According to PBEsol, a single Ti adatom at a triangular-microfacet step edge (B step) on the (111) face of Pt (remark: the same calculation in r2SCAN+rVV10 missed its lab check on barriers; the adatom is metastable, as it's lower once it enters or rearranges the surface) has an E$_a$ for hopping on the upper terrace of 0.254 eV, an activation energy for adatom hopping along the foot of the step of 0.378 eV, an activation energy for hopping down over the step edge, starting at the upper edge of 0.739 eV, a Schwoebel barrier for hopping over the step edge (descent saddle less terrace saddle) of 0.634 eV, a step-descent barrier by exchange, from the upper step edge of 0.144 eV and an Ehrlich–Schwoebel barrier for exchange (step-descent saddle energy minus terrace saddle energy) of 0.038 eV.
At the r²SCAN+rVV10 level, a single Sn adatom at a triangular-microfacet step edge (B step) on the (111) face of Ag (remark: this method missed its lab check on barriers; the adatom is metastable, as it's lower once it enters or rearranges the surface) shows an E$_a$ for hopping on the upper terrace of 0.029 eV, an activation energy for adatom hopping along the foot of the step of 0.344 eV, an activation energy for hopping down over the step edge, starting at the upper edge of 0.556 eV, a Schwoebel barrier for hopping over the step edge (descent saddle less terrace saddle) of 0.536 eV, a step-descent barrier by exchange, from the upper step edge of 0.000 eV and an Ehrlich–Schwoebel barrier for exchange (step-descent saddle energy minus terrace saddle energy) of -0.020 eV.
According to RPBE, a single Ni adatom at a close-packed step of W(110) (remark: the same calculation in r2SCAN+rVV10 missed its lab check on barriers) has an E$_a$ for hopping on the upper terrace of 0.464 eV, an activation energy for adatom hopping along the foot of the step of 0.468 eV, an activation energy for hopping down over the step edge, starting at the upper edge of 0.702 eV and a Schwoebel barrier for hopping over the step edge (descent saddle less terrace saddle) of 0.389 eV.
According to r²SCAN+rVV10, a single Al adatom at a close-packed step of Ni(100) (remark: this method missed its lab check on barriers) has an E$_a$ for hopping on the upper terrace of 0.699 eV, an activation energy for adatom hopping along the foot of the step of 0.484 eV, an activation energy for hopping down over the step edge, starting at the upper edge of 0.993 eV, a Schwoebel barrier for hopping over the step edge (descent saddle less terrace saddle) of 0.536 eV, a step-descent barrier by exchange, from the upper step edge of 0.797 eV and an Ehrlich–Schwoebel barrier for exchange (step-descent saddle energy minus terrace saddle energy) of 0.340 eV.
At the r²SCAN+rVV10 level, a single Rh adatom at a close-packed step of V(110) (remark: this method missed its lab check on barriers; the adatom is metastable, as it's lower once it enters or rearranges the surface; the program warned about an electronic state) shows an E$_a$ for hopping on the upper terrace of 0.392 eV, a Schwoebel barrier for hopping over the step edge (descent saddle less terrace saddle) of 1.483 eV and an Ehrlich–Schwoebel barrier for exchange (step-descent saddle energy minus terrace saddle energy) of 0.223 eV.
At the PBEsol level, a single Mn adatom at a triangular-microfacet step edge (B step) on the (111) face of Ir (remark: the same calculation in r2SCAN+rVV10 missed its lab check on barriers) shows an E$_a$ for hopping on the upper terrace of 0.202 eV, an activation energy for adatom hopping along the foot of the step of 0.457 eV, an activation energy for hopping down over the step edge, starting at the upper edge of 0.440 eV, a Schwoebel barrier for hopping over the step edge (descent saddle less terrace saddle) of 0.269 eV, a step-descent barrier by exchange, from the upper step edge of 0.909 eV and an Ehrlich–Schwoebel barrier for exchange (step-descent saddle energy minus terrace saddle energy) of 0.738 eV.
At the PBEsol level, a single Pt adatom at a triangular-microfacet step edge (B step) on the (0001) face of Mg (remark: the same calculation in r2SCAN+rVV10 missed its lab check on barriers; the adatom is metastable, as it's lower once it enters or rearranges the surface) shows an E$_a$ for hopping on the upper terrace of 0.254 eV, an activation energy for adatom hopping along the foot of the step of 0.512 eV, an activation energy for hopping down over the step edge, starting at the upper edge of 0.716 eV and a Schwoebel barrier for hopping over the step edge (descent saddle less terrace saddle) of 0.462 eV.
At the r²SCAN+rVV10 level, a single Cr adatom at a triangular-microfacet step edge (B step) on the (111) face of Au (remark: this method missed its lab check on barriers) shows an E$_a$ for hopping on the upper terrace of 0.048 eV, an activation energy for adatom hopping along the foot of the step of 0.308 eV, an activation energy for hopping down over the step edge, starting at the upper edge of 0.379 eV, a Schwoebel barrier for hopping over the step edge (descent saddle less terrace saddle) of 0.329 eV, a step-descent barrier by exchange, from the upper step edge of 0.119 eV and an Ehrlich–Schwoebel barrier for exchange (step-descent saddle energy minus terrace saddle energy) of 0.069 eV.
According to r²SCAN+rVV10, an isolated In adatom at the A step of stepped Pd(111) (square microfacet) (remark: this method missed its lab check on barriers; the slab's magnetism may be an artefact) has an E$_a$ for hopping on the upper terrace of 0.093 eV, an activation energy for adatom hopping along the foot of the step of 0.314 eV, an activation energy for hopping down over the step edge, starting at the upper edge of 0.394 eV, a Schwoebel barrier for hopping over the step edge (descent saddle less terrace saddle) of 0.402 eV, a step-descent barrier by exchange, from the upper step edge of 0.423 eV and an Ehrlich–Schwoebel barrier for exchange (step-descent saddle energy minus terrace saddle energy) of 0.430 eV.
At the r²SCAN+rVV10 level, a single Pt adatom at a close-packed step of Ta(110) (remark: this method missed its lab check on barriers; the program warned about an electronic state; the slab's magnetism may be an artefact) shows an E$_a$ for hopping on the upper terrace of 0.697 eV, an activation energy for hopping down over the step edge, starting at the upper edge of 1.194 eV, a Schwoebel barrier for hopping over the step edge (descent saddle less terrace saddle) of 0.642 eV, a step-descent barrier by exchange, from the upper step edge of 0.897 eV and an Ehrlich–Schwoebel barrier for exchange (step-descent saddle energy minus terrace saddle energy) of 0.344 eV.
According to r²SCAN+rVV10, a single Rh adatom at a triangular-microfacet step edge (B step) on the (111) face of Al (remark: this method missed its lab check on barriers; the adatom is metastable, as it's lower once it enters or rearranges the surface) has an E$_a$ for hopping on the upper terrace of 0.163 eV, an activation energy for hopping down over the step edge, starting at the upper edge of 0.606 eV, a Schwoebel barrier for hopping over the step edge (descent saddle less terrace saddle) of 0.568 eV, a step-descent barrier by exchange, from the upper step edge of 0.021 eV and an Ehrlich–Schwoebel barrier for exchange (step-descent saddle energy minus terrace saddle energy) of -0.017 eV.
According to RPBE, an isolated Mo adatom at the A step of stepped Os(0001) (square microfacet) (remark: the same calculation in r2SCAN+rVV10 missed its lab check on barriers) has an E$_a$ for hopping on the upper terrace of 0.643 eV, an activation energy for adatom hopping along the foot of the step of 1.376 eV, an activation energy for hopping down over the step edge, starting at the upper edge of 1.018 eV, a Schwoebel barrier for hopping over the step edge (descent saddle less terrace saddle) of 0.378 eV, a step-descent barrier by exchange, from the upper step edge of 0.995 eV and an Ehrlich–Schwoebel barrier for exchange (step-descent saddle energy minus terrace saddle energy) of 0.354 eV.
According to PBEsol, a single Nb adatom at a close-packed step of Cu(100) (remark: the same calculation in r2SCAN+rVV10 missed its lab check on barriers; the adatom is metastable, as it's lower once it enters or rearranges the surface; functionals disagree on its spin) has an E$_a$ for hopping on the upper terrace of 0.661 eV, an activation energy for adatom hopping along the foot of the step of 0.364 eV, an activation energy for hopping down over the step edge, starting at the upper edge of 1.360 eV, a Schwoebel barrier for hopping over the step edge (descent saddle less terrace saddle) of 0.844 eV, a step-descent barrier by exchange, from the upper step edge of 0.293 eV and an Ehrlich–Schwoebel barrier for exchange (step-descent saddle energy minus terrace saddle energy) of -0.223 eV.
At the PBEsol level, an isolated Co adatom at the A step of stepped Re(0001) (square microfacet) (remark: the same calculation in r2SCAN+rVV10 missed its lab check on barriers; functionals disagree on its spin) shows an E$_a$ for hopping on the upper terrace of 0.409 eV, an activation energy for adatom hopping along the foot of the step of 1.049 eV, an activation energy for hopping down over the step edge, starting at the upper edge of 0.867 eV, a Schwoebel barrier for hopping over the step edge (descent saddle less terrace saddle) of 0.459 eV, a step-descent barrier by exchange, from the upper step edge of 0.767 eV and an Ehrlich–Schwoebel barrier for exchange (step-descent saddle energy minus terrace saddle energy) of 0.359 eV.